First-principles data

[HSE06-D3(BJ)//r²SCAN+rVV10] amorphous SiO2 with 2.1 OSiMe3 and 2.1 OH per nm², etch step (*O)3Si(OH) + H2O(g) → (*O)2Si(OH)2 + *OH (H2O breaking the Si-O back bond), at the Si that starts bonded to O at 1.60, O at 1.61, O at 1.62 and O at 1.65 Å, whose 1.65 Å bond breaks, 1.45 nm² cell (remark: not checked against measurements; one patch of a glass that a learned potential made; one site of one small amorphous model): adsorption energy before reaction (negative if bound) = -0.48 eV, reaction energy (from the separated reactants to the product) = -0.04 eV, reaction energy (from the separated reactants to the product, at the best site found) = -0.12 eV
[HSE06-D3(BJ)//r²SCAN+rVV10] 2×1-reconstructed Ge(001), otherwise H-terminated, reaction NH3(g) → NH2* + H* (dissociative adsorption) at the two atoms of one dimer (bare Ge and bare Ge), periodic surface cell, 2.56 nm² (remark: not checked against measurements): adsorption energy before reaction (negative if bound) = -1.12 eV, reaction energy (from the separated reactants to the product) = -1.08 eV
[ωB97M-V//r²SCAN+rVV10] H-passivated Si(001)-(2×1) with −3.0% biaxial in-plane strain, reaction GeH4(g) + H* → GeH3* + H2(g) (exchange with a surface group; the two bonds swap partners) at a surface Si atom, periodic surface cell, 2.22 nm² (remark: not checked against measurements): adsorption energy before reaction (negative if bound) = -0.23 eV, reaction energy (from the separated reactants to the separated products) = -0.25 eV, reaction energy (from the separated reactants to the adsorbed products, before desorption) = -0.31 eV, desorption energy of the gaseous product = 0.06 eV
[rev-vdW-DF2//r²SCAN+rVV10] bare wurtzite ZnO(10-10), reaction Hf(NMe2)4 → Hf(NMe2)3* + NMe2* (dissociative adsorption), 1.34 nm² cell (remark: not checked against measurements): adsorption energy before reaction (negative if bound) = -3.33 eV, reaction energy (from the separated reactants to the product) = -3.29 eV
[rev-vdW-DF2//r²SCAN+rVV10] clean ruthenium (0001) surface, reaction N2H4 → NHNH2* + H* (dissociative adsorption), periodic surface cell, 1.01 nm² (remark: not checked against measurements): adsorption energy before reaction (negative if bound) = -1.72 eV, reaction energy (from the separated reactants to the product) = -2.45 eV
[rev-vdW-DF2//r²SCAN+rVV10] Si(001) surface with a 2×1 surface unit cell and H termination, reaction Si3H8(g) + H* → Si2H5* + SiH4(g) (exchange with a surface group; the molecule's Si atom gives one of its own H atoms to the leaving group, and takes the surface's) at a surface Ge atom next to Si, periodic surface cell, 2.36 nm² (remark: not checked against measurements): adsorption energy before reaction (negative if bound) = -0.44 eV, reaction energy (from the separated reactants to the separated products) = -0.54 eV, reaction energy (from the separated reactants to the adsorbed products, before desorption) = -0.74 eV, desorption energy of the gaseous product = 0.20 eV
[RPBE//r²SCAN+rVV10] H-terminated GaN(0001)-(2×2) with N adatoms, reaction GeH4(g) + H* → GeH3* + H2(g) (exchange with a surface group; the molecule's H atom bonds to the surface group's H atom, and the rest of the molecule stays on the surface) at a surface N adatom, periodic surface cell, 1.05 nm² (remark: not checked against measurements): adsorption energy before reaction (negative if bound) = 0.25 eV, reaction energy (from the separated reactants to the separated products) = 0.29 eV, reaction energy (from the separated reactants to the adsorbed products, before desorption) = 0.33 eV, desorption energy of the gaseous product = -0.03 eV
[RPBE//r²SCAN+rVV10] amorphous HfO₂ (6.7 F nm⁻²), ligand transfer F* + Zn(C2H5)2 → C2H5* + ZnF(C2H5), which hands C2H5 to a top Hf atom (originally bonded to 5 F and 1 O), 1.19 nm^2 surface supercell (remark: not checked against measurements; one patch of a glass that a learned potential made; the surface is metastable, as it has a lower form): adsorption energy before reaction (negative if bound) = 0.50 eV, reaction energy (from the separated reactants to the separated products) = 1.19 eV, reaction energy (from the separated reactants to the adsorbed products, before desorption) = 0.94 eV, desorption energy of the gaseous product = 0.25 eV
[RPBE//r²SCAN+rVV10] β-Si₃N₄(0001) (NH₂: 6.0 nm⁻², NH: 6.0 nm⁻²), etch step (*N)2(*NH)Si(SH) + H2O(g) → (*N)2(*NH)Si(OH) + H2S(g) (H2O replacing SH), supercell cross-section 1.50 nm² (remark: not checked against measurements): adsorption energy before reaction (negative if bound) = -0.13 eV, reaction energy (from the separated reactants to the separated products) = -0.71 eV, reaction energy (from the separated reactants to the adsorbed products, before desorption) = -0.71 eV, desorption energy of the gaseous product = 0.00 eV
[HSE06-D3(BJ)//r²SCAN+rVV10] clean anatase TiO₂(101), ligand transfer O* + SO2Cl2 → O-SO2Cl* + Cl*, which hands Cl to a top Ti atom (originally bonded to 5 O), 1.55 nm^2 surface supercell (remark: not checked against measurements): adsorption energy before reaction (negative if bound) = -0.79 eV, reaction energy (from the separated reactants to the product) = -1.84 eV, reaction energy (from the separated reactants to the product, at the best site found) = -2.20 eV
[RPBE//r²SCAN+rVV10] clean Ge(001)-(2×1), reaction GeH4(g) → GeH3* + H* (dissociative adsorption; GeH3 goes to the Ge atom and H to the Ga atom) at the two atoms of one dimer (bare Ge and bare Ga), periodic surface cell, 2.56 nm² (remark: not checked against measurements): adsorption energy before reaction (negative if bound) = 0.12 eV, reaction energy (from the separated reactants to the product) = -0.48 eV
[rev-vdW-DF2//r²SCAN+rVV10] Si₀.₇₅Ge₀.₂₅(001)-(2×1) with H background coverage around the reaction site, fully strained to Si (−1.0%), reaction Ge2H6(g) → GeH3* + GeH3* (dissociative adsorption) at the two atoms of one dimer (bare Si and bare Si), periodic surface cell, 2.36 nm² (remark: not checked against measurements; one random arrangement of the alloy): adsorption energy before reaction (negative if bound) = -0.51 eV, reaction energy (from the separated reactants to the product) = -2.43 eV